Computed values

| Crystal | Space group | Case | Theory | Workfunction [eV] |
|---|---|---|---|---|
| AgNiLaSi2 | P4/nmm, no. 129 | (100) surface plane, slab thickness = 8.3 Å | r2SCAN+rVV10 | 4.0 |
| Ni6Pt5Co | Immm, no. 71 | (001) surface plane, slab thickness = 5.6 Å | DFT (PBEsol) | 5.4 |